At the Boltzmann equation in the hybrid HSE06, with S's mass set to 16 level, cubic Zn<sub>4</sub>Te<sub>3</sub>S (No. 215) (temperature: 300, mass of: S, mass: 16.0) shows an average lattice thermal conductivity at 300 K from the Boltzmann transport equation (HSE06, mass of one element changed) of 10.55 W/(m K), a lattice thermal conductivity along the most conductive direction at 300 K from the Boltzmann transport equation (HSE06, atomic mass of one element changed) of 10.55 W/(m K), a lattice thermal conductivity along the least conductive direction at 300 K (BTE, HSE06, atomic mass of one element changed) of 10.55 W/(m K), a HSE06 BTE anisotropy factor of κ<sub>lat</sub> (max/min over directions) at T = 300 K with the mass of one atomic species changed of 1.00, a mean lattice thermal conductivity κ<sub>l</sub> at 300 K from HSE06 Boltzmann transport, with all elements monoisotopic and one assigned a different mass of 11.01 W/(m K) and a mean frequency-normalised phonon broadening at 300 K from HSE06 Boltzmann transport with one element's atomic mass artificially changed of 1.07 %. According to r²SCAN+rVV10, a (101̄)-oriented surface of AlCl₃ (C2/m, No. 12) has a surface energy per unit area of 0.12 J m⁻². According to r²SCAN+rVV10, monoclinic BiIn<sub>3</sub>S<sub>6</sub> (No. 11) has a net spin moment of 0.00 μB per atom. According to r2SCAN, a (2 2 1)-oriented surface of cubic ZrRh<sub>3</sub>B (No. 221) has a work function Φ of 4.42 eV. According to r2SCAN, cubic Y<sub>4</sub>ZnGa<sub>3</sub> (No. 229) has a volume per atom of 22.6 Å³ per atom. At the r2SCAN level, tetragonal Zr<sub>2</sub>MnB<sub>2</sub> (No. 127) shows a volume per atom of 13.4 Å³ per atom. At the Boltzmann equation in the hybrid HSE06, with In's mass set to 65.4 level, stannite-type CuZn<sub>2</sub>InSe<sub>4</sub> (temperature: 300, mass of: In, mass: 65.4) shows a wave-like tunneling fraction of κ<sub>L</sub> at 300 K from the HSE06 Boltzmann transport equation with one element's atomic mass altered of 2.04 %, a proportion of heat-carrying phonon scattering due to 4-phonon interactions at 300 K (Peierls-Boltzmann equation, HSE06 hybrid functional, one element assigned a different mass) of 14.2 %, a 50% heat accumulation mean free path Λ<sub>50</sub> at 300 K from the Boltzmann transport equation (HSE06, mass substitution on one element) of 129.5 nm, an a-axis lattice thermal conductivity at 300 K (BTE, HSE06, atomic mass of one element modified) of 7.92 W/(m K), a lattice thermal conductivity along the b axis at 300 K from the Boltzmann transport equation in HSE06 with the atomic mass of one element changed of 7.92 W/(m K) and a lattice thermal conductivity along the c axis at 300 K (BTE, HSE06) with the atomic mass of one element altered of 8.25 W/(m K). At the r2SCAN level, a (0 1 0)-oriented surface of orthorhombic BaRh<sub>2</sub>Ga<sub>3</sub> (No. 63) shows a work function Φ of 3.06 eV. According to r²SCAN+U with independent particles and r²SCAN+U's gap, at long wavelengths, monoclinic Cu<sub>2</sub>VO<sub>3</sub>(AsO<sub>4</sub>) (No. 8) has a static birefringence Δn (IPA) of 0.186 and a static refractive index in the independent-particle approximation of 2.15. At the r2SCAN level, orthorhombic In<sub>5</sub>P<sub>3</sub>S<sub>3</sub> (No. 25) shows a bulk elastic modulus of 41 GPa. At the HSE06 level, tetragonal HgZnSi<sub>2</sub>As<sub>4</sub> (No. 82) shows a calculated energy band gap of 1.51 eV. According to r²SCAN+rVV10, orthorhombic Hf<sub>2</sub>NbIn (No. 63) has an a* − b* of 2.6. According to r2SCAN, monoclinic Ba<sub>7</sub>Pd<sub>5</sub> (No. 12) has a net spin moment of 0.00 μB per atom. According to r²SCAN+U, Ca2FeCrO5 (Pnma) has a bulk elastic modulus of 144 GPa. At the Boltzmann equation in r²SCAN+rVV10, with Ge's mass set to 12 level, trigonal Ge<sub>2</sub>Te<sub>3</sub> (No. 162) (temperature: 300, mass of: Ge, mass: 12.0) shows an average phonon linewidth-to-frequency ratio at 300 K from the r2SCAN Boltzmann transport equation with the mass of one element modified of 3.42 %, a relative coherence contribution to the lattice thermal conductivity at 300 K (BTE, r2SCAN, one element's mass changed) of 5.34 %, a r2SCAN BTE 4ph share of heat-carrying phonon scattering at T = 300 K with mass substitution on one element of 7.1 % and a mean free path Λ<sub>50</sub> at which the normalized cumulative κ<sub>lat</sub> reaches 0.5 (r²SCAN BTE, one element's mass modified, T = 300 K) of 37.4 nm. At the r2SCAN level, orthorhombic Nb<sub>3</sub>C (No. 59) shows a net spin moment of 0.00 μB per atom. According to r²SCAN+DMFT at 600 K with a fixed double counting, paramagnetic, with an assumed rate for phonons, cubic Co<sub>8</sub>N (No. 225) has an electrical resistivity at 600 K from dynamical mean-field theory of 48 uOhm cm. According to r2SCAN, trigonal CaMg<sub>5</sub>P<sub>4</sub> (No. 164) has a ΔH<sub>f</sub> of -0.96 eV atom⁻¹. According to r²SCAN, of the electrons alone, at long wavelengths, monoclinic AgCuMgSiS<sub>4</sub> (No. 7) has an optical anisotropy Δn of 0.091 and a refractive index (RI) of 2.375. According to r²SCANh, monoclinic WO<sub>3</sub> (tungsten(VI) oxide) (No. 14) has an electronic contribution to the dielectric constant of 4.95, a frequency of the lowest Γ-point optical mode of 58 cm-1 and an ω<sub>max</sub>(Γ) with LO–TO splitting of 1095 cm-1. Experimentally, WO3 (phase not stated) has an electronic permittivity of 5 (298 K, evaporated film). At the r2SCAN level, Zn3ScAlO6 (R3m) shows a volume per atom of 11.2 Å³ per atom. According to r2SCAN, monoclinic La<sub>2</sub>Co<sub>2</sub>Ge<sub>2</sub>N (No. 12) (remark: the magnetic order is undecided) has a maximum local magnetic moment of 1.09 μ_B, a magnetization of 0.22 T, a magnitude of the spin polarisation of the Fermi-level density of states of 19 % and an energy by which FM order is favored over the best competing order of 4 meV per magnetic atom. At the r2SCAN level, a (1 1 -3)-oriented surface of monoclinic Y<sub>2</sub>FeCrO<sub>6</sub> (No. 14) shows a surface energy per unit area of 1.47 J m⁻². At the HSE06+D3 level, rock-salt MgSe (Fm-3m) shows a ΔH<sub>f</sub> of -1.50 eV atom⁻¹. When MgSe (Fm-3m) is measured, the formation enthalpy is -272.3 kJ/mol, or -1.411 eV/atom (rocksalt, 298 K).